{"formula": "second transition state in the aqueous oxidation of the Si-As bond of SiH2(OH)-AsH2 (a cluster model of arsenic-doped silicon) by H2O2", "case": "3 further explicit waters, etchant at 1 mol/L, multistep oxidation; at this point: As-O forms, Si-As breaks, O-O breaks and 2 H transfers", "xc": "B3LYP-D4/C-PCM", "length of the Si–As bond to the leaving group [Å]": 2.563, "magnitude of the unstable-mode frequency [1/cm]": 287}
{"formula": "second transition state in the aqueous oxidation of the Si-As bond of Si(OH)3-AsH2 (a cluster model of arsenic-doped silicon) by peracetic acid", "case": "3 further explicit waters, etchant at 1 mol/L, multistep oxidation; at this point: Si-O forms", "xc": "B3LYP-D4/C-PCM", "length of the Si–As bond to the leaving group [Å]": 2.418, "magnitude of the unstable-mode frequency [1/cm]": 115, "Si···O distance for the bond being formed [Å]": 2.281, "angle of the bond being formed to the leaving-group bond [°]": 68}
{"formula": "third transition state in the aqueous oxidation of the Si-As bond of Si(OH)3-AsH2 (a cluster model of arsenic-doped silicon) by H2O2", "case": "3 further explicit waters, etchant at 1 mol/L, multistep oxidation; at this point: As-O forms, Si-As breaks, O-O breaks and H transfer", "xc": "B3LYP-D4/C-PCM", "length of the Si–As bond to the leaving group [Å]": 2.519, "magnitude of the unstable-mode frequency [1/cm]": 340}
{"formula": "the first transition state in the aqueous oxidation of the Si-As bond of Si(OH)3-AsH2 (a cluster model of arsenic-doped silicon) by HO2⁻", "case": "3 further explicit waters, etchant at 1 mol/L, multistep oxidation; at this point: Si-O forms", "xc": "B3LYP-D4/C-PCM", "length of the Si–As bond to the leaving group [Å]": 2.376, "magnitude of the unstable-mode frequency [1/cm]": 106, "Si···O distance for the bond being formed [Å]": 2.433, "angle of the bond being formed to the leaving-group bond [°]": 78}
{"formula": "second intermediate in the aqueous cleavage of the Si-As bond of Si(OH)3-AsH2 (a cluster model of arsenic-doped silicon) by HF2⁻", "case": "3 further explicit waters, etchant at 1 mol/L, associative path; at this point: with the bond broken and a new group on the center", "xc": "B3LYP-D4/C-PCM", "length of the Si–As bond to the leaving group [Å]": 3.983, "d(Si–F) of the new bond [Å]": 1.616, "∠(new bond, bond to LG) [°]": 150}
{"formula": "second transition state in the aqueous oxidation of the Si-As bond of SiH2(OH)-AsH2 (a cluster model of arsenic-doped silicon) by HO2⁻", "case": "3 further explicit waters, etchant at 1 mol/L, multistep oxidation; at this point: As-O forms, Si-As breaks, O-O breaks and H transfer", "xc": "B3LYP-D4/C-PCM", "length of the Si–As bond to the leaving group [Å]": 2.630, "magnitude of the unstable-mode frequency [1/cm]": 387}
{"formula": "third transition state in the aqueous cleavage of the Si-As bond of Si(OH)3-AsH2 (a cluster model of arsenic-doped silicon) by water", "case": "3 further explicit waters, in pure water, associative path; at this point: 2 H transfers", "xc": "B3LYP-D4/C-PCM", "length of the Si–As bond to the leaving group [Å]": 3.960, "magnitude of the unstable-mode frequency [1/cm]": 262}
{"formula": "third transition state in the aqueous cleavage of the Si-As bond of Si(OH)3-AsH2 (a cluster model of arsenic-doped silicon) by OH⁻", "case": "3 further explicit waters, etchant at 1 mol/L, associative path; at this point: H transfer", "xc": "B3LYP-D4/C-PCM", "length of the Si–As bond to the leaving group [Å]": 3.994, "magnitude of the unstable-mode frequency [1/cm]": 1216}